With DFT-r2SCAN, we obtain for the (310) face of SrFe$_2$S$_4$ (#97) (remark: may be polar) a surface formation energy of 0.5 J m⁻². With DFT-r2SCAN, we obtain for the (0001) face of YCo (#194) a surface formation energy of 1.4 J m⁻². With DFT-r2SCAN, we obtain for the (11$\bar{1}$) face of V(AsO$_3$)(O$_2$) (#9) a surface formation energy of 0.2 J m⁻². With DFT-r2SCAN, we obtain for the (023) surface of Ti4MnN2 (Cmcm) a surface formation energy of 2.1 J m⁻². Calculations on the (110) face of Hf$_4$CoPd$_{11}$ (#12) with DFT-r2SCAN yield a surface formation energy of 2.0 J m⁻². Calculations on the (011) face of Li$_2$RuNbO$_6$ (#7) with DFT-r2SCAN yield a surface formation energy of 1.0 J m⁻². With DFT-r2SCAN, we obtain for the (0001) face of Ti$_2$Nb$_7$WTe$_4$Se$_{12}$ (#187) (another cut) a surface formation energy of 0.6 J m⁻². With DFT-r2SCAN, we obtain for the (10$\bar{1}$3) face of Ru$_2$B$_3$ (#194) a surface formation energy of 2.9 J m⁻². Calculations on the (104) face of Ag$_2$Th$_2$N$_2$TeSe (#129) with DFT-r2SCAN yield a surface formation energy of 0.7 J m⁻². With DFT-r2SCAN, we obtain for the (101) face of SrCa$_3$Pb$_2$Sn$_2$Po$_6$Te$_2$ (#69) a surface formation energy of 0.3 J m⁻². With r2SCAN+D4, we obtain for the (100) face of LiHgBi (#62) a surface formation energy of 0.3 J m⁻². With DFT-r2SCAN, we obtain for the (110) face of Nb$_3$MoMn$_8$Sn$_4$ (#221) a surface formation energy of 1.3 J m⁻². With DFT-r2SCAN, we obtain for the (01$\bar{1}$2) face of NaAgF$_2$ (#166) a surface formation energy of 0.6 J m⁻². With DFT-r2SCAN, we obtain for the (21$\bar{3}$2) face of Mn$_5$Si$_3$C (#193) a surface formation energy of 1.8 J m⁻². With DFT-r2SCAN, we obtain for the (310) surface of Fe3PtN (Pm-3m) a surface formation energy of 1.9 J m⁻². Calculations on the (10$\bar{1}$3) face of GaSnSb (#194) with r2SCAN+rVV10 yield a surface formation energy of 0.7 J m⁻². With r2SCAN+rVV10, we obtain for the (114) surface of Y2HgS4 (I-4m2) a surface formation energy of 0.7 J m⁻². With r2SCAN+rVV10, we obtain for the (100) surface of AgSbSe (Pnma) a surface formation energy of 0.4 J m⁻². With r2SCAN+rVV10, we obtain for the (001) face of K$_2$SiC$_{23}$N(PF$_6$)F$_6$ (#1) (another cut) (remark: may be polar) a surface formation energy of 0.2 J m⁻². With r2SCAN+rVV10, we obtain for the (320) face of ZnGeSb$_2$ (#33) a surface formation energy of 0.7 J m⁻². Calculations on the (10$\bar{1}$1) face of Hf$_2$Mn$_3$Al (#166) with DFT-r2SCAN yield a surface formation energy of 2.1 J m⁻². Experiment gives Si3N4 (phase not stated) a mean surface energy of 1.8 J/m² (clean powder surface). With DFT-r2SCAN, we obtain for the (12-30) surface of beta-Si3N4 (P63/m) a surface formation energy of 2.4 J m⁻². Calculations on the (312) face of Fe$_4$Ir (#87) with DFT-r2SCAN yield a surface formation energy of 2.7 J m⁻². With DFT-r2SCAN, we obtain for the (210) face of Cs$_2$XeF$_6$ (#64) (remark: perhaps lowered by a distortion) a surface formation energy of 0.1 J m⁻².